DFT results

When Y4Rh3Ga16 (space group P4/mmm) is calculated with r²SCAN, the spectral extent of optical hyperbolicity is 0.00 eV and the ⟨ε_2^inter⟩ (800–2500 nm) is 33.

We ran r²SCAN on Ag2AuMg2 (space group #12) and found that its average QTAIM charge of Mg is 1.56 e, its average QTAIM charge of Ag is -0.78 e and its average QTAIM charge of Au is -1.56 e.

We ran r²SCAN on AgBa4Zn3 (space group #25) and found that its average Bader volume of Ba is 35.4 Å^3, its average Bader volume of Ag is 38.5 Å^3 and its average Bader volume of Zn is 34.6 Å^3.

When ScTiAs (space group P4/nmm) is calculated with r²SCAN, the Ti–As nearest-neighbor distance is 2.71 Å and the Sc–As nearest-neighbor distance is 2.79 Å.